Calculated properties

bare amorphous Al2O3 substrate, surface Al atom (bonded to 4 O; 2.4 Å below the adsorbate-free surface's top heavy atom) beside intact adsorbed BCl3, surface coverage 0.90 nm⁻² | r2SCAN on r2SCAN+rVV10 geometries (remark: one small patch, and a learned potential made the glass; at best metastable, as a reacted form is lower; a bond of the surface opens) | ground-state Bader charge of Al 2.48 e | Bader charge of Al with the core hole (hole charge included) 2.94 e
α-cristobalite SiO2(101) with 4.9 single silanols per nm², Sb atom (in Cl2Sb; bonded to 2 Cl, and to O of the surface) of the adsorbed product of the step O-H* + SbCl3 → O-SbCl2* + HCl, coverage 0.61 per nm² | r2SCAN on r2SCAN+rVV10 geometries (remark: the product may have lower forms; less sure, as electrons probably drifted into a level that the hole pulls down) | Bader charge of Sb with the core hole (hole charge included) 2.12 e | increase in the adsorbate's Bader electron population with the core hole (an overestimate of the charge transfer) 0.26
bare W(110) slab, C atom (in CO; bonded to O, and to 4 W of the surface) of the adsorbed product of the step CCTBA → CO* + C11H10Co2O5* (CCTBA dissociates at its Co-C bond), surface coverage 0.88 nm⁻² | PBEsol ΔSCF on r2SCAN+rVV10 geometries (remark: its lab check passed, but had no case like this; the product may have lower forms) | C 1s core-level binding energy relative to E_F (calibrated against one experimental peak) 284.92 eV
ligand redistribution Pt(CH3)2F4(g) + Al(CH3)3(g) → Pt(CH3)3F3(g) + Al(CH3)2F(g) | PBE0-D3(BJ)//ωB97X-D3(BJ) (remark: not checked against measurements) | enthalpy of activation at 298 K (singlet pathway, from separated reactants) 31.8 kJ/mol